* Cl/Si0.5Ge0.5(100)-(2×1) with two Cl per dimer, one on each atom, Ru atom (bonded to 4 O) of intact adsorbed RuO4, coverage 0.82 per nm²: HSE06 ΔSCF on r2SCAN+rVV10 geometries (remark: not checked against measurements; one random arrangement of the alloy; at best metastable, as a reacted form is lower; a bond of the surface opens; less sure, as electrons probably drifted into a level that the hole pulls down; less sure for a transition metal in a compound) core-level Ru 3d5/2 binding-energy shift (relative to Ru bonded to 4 O in gaseous RuO4) -5.90 eV
* adsorbate-free W(110), Ru atom (bonded to 5 C, and to 2 W of the surface) of intact adsorbed tricarbonyl(1,3-cyclohexadiene)ruthenium, coverage 0.88 per nm²: r2SCAN ΔSCF on r2SCAN+rVV10 geometries (remark: not checked against measurements; partly dissociated, with a bond stretched by over 18%; less sure for a transition metal in a compound) core-level Ru 3d5/2 binding-energy shift (relative to Ru bonded to 7 C in gaseous Ru(chd)(CO)3, after adding the adsorbate-free surface's work function) -2.29 eV, initial-state part of the Ru 3d5/2 shift (relative to Ru bonded to 7 C in gaseous Ru(chd)(CO)3, after adding the adsorbate-free surface's work function) 0.21 eV, final-state (screening) part of the Ru 3d5/2 shift (relative to Ru bonded to 7 C in gaseous Ru(chd)(CO)3, after adding the adsorbate-free surface's work function) -2.50 eV